DFT results

rVV10 predicts that a sheet of Bi<sub>2</sub>Sb<sub>4</sub>STe<sub>8</sub> (#8) (1-layer slab) has a formation energy of -0.09 eV atom⁻¹.
r2SCAN predicts that the Ta-V-Mo compound Ta<sub>8</sub>V<sub>3</sub>Mo (#107) has a bulk elastic modulus of 203 GPa.
LDA gives a neutral vacant Ni site (VNi) in Y<sub>2</sub>CoNiB<sub>2</sub>N<sub>2</sub> (#115) (32-atom supercell) an electronic density of states near the Fermi level (within about 0.4 eV) of 0.329 states/eV per atom.
PBEsol predicts that a neutral vacant Hf site (VHf) (next to 2 C and 3 N) in Hf<sub>8</sub>C<sub>4</sub>N<sub>3</sub> (#12) (30-atom supercell) has an electronic density of states near the Fermi level (within about 0.4 eV) of 0.227 states/eV per atom.
rev-vdW-DF2 predicts that the (110) facet of SrScCuSeTe<sub>2</sub> (#63) (t<sub>film</sub> = 4.0 Å) has an electron affinity χ of 4.15 eV.
PBEsol+DMFT gives TaFe3 (Pm-3m) a theoretical bandgap of 0.00 eV.
LDA predicts that an In dopant on an Al site (InAl) in Sc-Al compound Sc<sub>2</sub>Al (#194) (8.33% In-doped) has an electronic density of states near the Fermi level (within about 0.4 eV) of 1.163 states/eV per atom.
r2SCAN gives a (100) film of strontium indium nitride SrInN (slab thickness of about 10 Å, surface indexed in the ordered cell) an electronic density of states near the Fermi level (within about 0.2 eV) of 0.242 states/eV per atom.
As measured, undoped SrSnO3 (perovskite, Pnma) has an optical gap of 4.06 eV. PBEsol gives a Pd dopant on a Sn site (PdSn) in strontium stannate (SrSnO<sub>3</sub>) (#74) (1/6 substitution) a theoretical largest energy gap near the Fermi level of 1.467 eV and a theoretical electronic gap between occupied and empty levels of 1.467 eV.
TASK gives NaSbSe<sub>2</sub> (#12) an absorption edge at α = 10 μm⁻¹ of 2.311 eV, a reflectance at 589 nm of 33.92 %, a refractive index at 589 nm of 3.778, an imaginary part of the refractive index at 589 nm of 0.201, a refractive index at 193 nm of 0.877 and an imaginary part of the refractive index at 193 nm of 1.951.
PBEsol gives a (111) film of Rh-Ga compound Rh<sub>3</sub>Ga (approximately 13 Å thick, with Al on the outermost Ga sites) a theoretical bandgap of 0.00 eV.
PBEsol+DMFT gives the (100) facet of W-Mo-Co compound WMo<sub>2</sub>Co<sub>2</sub> (#107) (t<sub>film</sub> = 10.8 Å) a theoretical bandgap of 0.00 eV.
HSE06 predicts that the scandium indium aluminum nitride ScIn<sub>3</sub>AlN<sub>5</sub> (#44) has a theoretical bandgap of 1.54 eV.
PBEsol gives the (110) facet of Li<sub>2</sub>CdGeS<sub>4</sub> (#31) (t<sub>film</sub> = 10.2 Å) an IP of 5.93 eV.
HSE06 gives an I dopant on a Te site (ITe) (site 3 of 3) in gold gallium telluride Au<sub>2</sub>GaTe<sub>3</sub> (#9) (1/18 substitution) (remark: doubtful: it includes the strain energy of another functional's geometry) a substitution energy E<sub>sub</sub> of -0.26 eV.
evGW0@r²SCAN gives a neutral Sb-on-Ga antisite (SbGa) in Ga<sub>2</sub>AlPSb<sub>2</sub> (#119) (30-atom supercell) a theoretical largest energy gap near the Fermi level of 0.771 eV and a theoretical electronic gap between occupied and empty levels of 0.771 eV.
MACE-MPA-0 (machine-learned potential) gives the hafnium iron boride HfFeB<sub>4</sub> (#65) a cell volume per atom of 8.5 A^3/atom.
HSE06 gives a Na dopant on a Hf site (NaHf) in ordered Hf<sub>0.5</sub>Zr<sub>0.5</sub>N (#59) (1/8 substitution) (remark: doubtful: it includes the strain energy of another functional's geometry) a substitution energy E<sub>sub</sub> of 3.31 eV.
HSE06 gives the (010) surface of Sc3MoN4 (P2/c) (12.4 Å film) (remark: doubtful: it includes the strain energy of another functional's geometry) a surface energy σ of 2.52 J/m².
r2SCAN gives Ga at a substitutional site (GaFe) in hcp iron (1/36 substitution) (remark: doubtful: the cells may be in different spin or electronic states, so their differences needn't come from the stated change) an average distance from the dopant site to its 12 nearest neighbors of 2.597 Å.
PBEsol predicts that a neutral Ti-on-As antisite (TiAs) in titanium gold arsenide Ti<sub>6</sub>AuAs<sub>2</sub> (#157) (27-atom supercell) has an electronic density of states near the Fermi level (within about 0.4 eV) of 0.964 states/eV per atom.
PBEsol gives an I dopant on a Te site (ITe) in Ag<sub>2</sub>ZnGeTe<sub>4</sub> (#121) (1/16 substitution) an electronic density of states near the Fermi level (within about 0.4 eV) of 0.241 states/eV per atom.
PBEsol predicts that a neutral vacant Y site (VY) in yttrium rhodium gallium silicide YRh<sub>2</sub>GaSi (#129) (30 atoms per supercell, pure elements as reference) has a formation energy of 4.18 eV.
HSE06 predicts that Ge<sub>2</sub>Bi<sub>2</sub>S<sub>5</sub> (#164) has an electron band mass of 0.23 m_e.
PBEsol predicts that HfZr5Au2N2 (I4/mmm) has a cell volume per atom of 17.1 A^3/atom.
BEEF-vdW gives the (100) facet of Fe-Pt-Ni compound Fe<sub>3</sub>PtNi<sub>2</sub> (#51) (t<sub>film</sub> = 3.6 Å) a work function of 4.89 eV.
r2SCAN gives PbGe<sub>3</sub>Si<sub>4</sub>C<sub>4</sub>Sn<sub>4</sub> (#5) an energy of mixing ΔE<sub>mix</sub> (reference states: GeSiCSn and PbSiCSn, both in space group I212121) of 29.09 meV/atom.
PBEsol gives an In dopant on an Ag site (InAg) in Pt-Ag-Cu compound Pt<sub>9</sub>AgCu<sub>2</sub> (#123) (1/4 substitution) an electronic density of states near the Fermi level (within about 0.4 eV) of 0.841 states/eV per atom.
PBEsol predicts that InGaAl4P6 (P1) has a bulk elastic modulus of 83 GPa.
r²SCAN+rVV10 gives ScTiIrNi (F-43m) an electronic density of states near the Fermi level (within about 0.2 eV) of 0.790 states/eV per atom and an average v<sub>F</sub> of 3.478 10⁵ m/s.
LDA predicts that Ga<sub>3</sub>N<sub>2</sub>P (#156) (remark: doubtful: it includes the strain energy of another functional's geometry) has a formation energy of -0.44 eV atom⁻¹.
r2SCAN predicts that a neutral Zr-on-Hf antisite (ZrHf) in hafnium zirconium molybdenum carbide HfZr<sub>2</sub>MoC<sub>4</sub> (#160) (32-atom supercell) (remark: doubtful: the cells may differ in a second way, such as a distortion that only some of them made, so their differences needn't come from the stated change) has an electronic density of states near the Fermi level (within about 0.4 eV) of 0.242 states/eV per atom.